DFT results

A 2D sheet of NiGaS2Cl2 was studied in r2SCAN, where its lattice constant a equals 3.342 Å, its lattice constant b equals 4.934 Å, its mean distance to the nearest neighbour equals 2.305 Å, its height between the outermost atoms equals 5.072 Å and its mean distance from Cl to its 2 nearest neighbours equals 2.336 Å. Within HSE06, the (11-20) surface of Al2PAs [P3m1] (9.8 Å film) is found to have an electron affinity of 3.7 eV. hexagonal Ti2GaAs3 [P-6m2] was studied in PBE, where its lattice constant a equals 3.612 Å and its lattice constant c equals 10.39 Å. A neutral native C interstitial in rhombohedral Zr2W2C3 [R3m] (periodic cell with 28 atoms) was studied in PBEsol, where its density of states within about 0.4 eV of the Fermi level equals 0.352 states/eV per atom. Within PBEsol, the (001) facet of rutile-type IrO2 (d_slab = 6.3 Å) is found to have a surface energy of 2.6 J/m2. The (10-10) facet of trigonal Al2Cu [P-3m1] (d_slab = 9.8 Å) was studied in PBEsol, where its work function equals 4.0 eV. siderite (FeCO3) [R-3c] was studied in PBE, where its net moment equals 0.8 μB/atom. The (110) facet of tetragonal CoNiSnSi [P4mm] (d_slab = 4.5 Å) was studied in PET-OMat-S (machine-learned potential), where its surface energy equals 0.8 J/m2. A neutral vacant N site (next to 1 Al) in trigonal GaAlNAs [P3m1] (periodic cell with 36 atoms) was studied in optB88-vdW, where its density of states within about 0.4 eV of the Fermi level equals 0.179 states/eV per atom. Within PBE, monoclinic Al2TaNbO8 [Cm] is found to have a calculated band gap of 3.6 eV. The (010) facet of monoclinic GaAl3N4 [Cm] (d_slab = 6.3 Å) was studied in CHGNet 0.3.0 (machine-learned potential), where its surface energy equals 1.5 J/m2. A sheet of HfSn2Se6 [C2/m] (1 layer) was studied in PBE+D3(BJ), where its calculated band gap equals 0.3 eV. A neutral vacant N site (next to 1 Al and 3 B) in rhombohedral AlBN2 [R3m] (28-atom cell, μi = μi(pure element)) was studied in PBEsol (remark: doubtful: it includes the strain energy of another functional's geometry), where its defect formation energy equals 4.2 eV. The (11-20) surface of wurtzite CuCl [P63mc] (7.6 Å film) was studied in PBE+D3(BJ), where its calculated band gap equals 1.4 eV. Experiment gives bulk CuCl (phase not stated) a band gap of 3.4 eV (4.2 K, direct). The (0001) surface of trigonal Te [P3121] (10.0 Å film) was studied in r2SCAN (remark: doubtful: it includes the strain energy of another functional's geometry), where its surface energy equals 0.4 J/m2. Within r2SCAN, the (110) facet of tetragonal SnSSe [I4_1md] (d_slab = 10.6 Å) is found to have an ionization energy of 6.0 eV.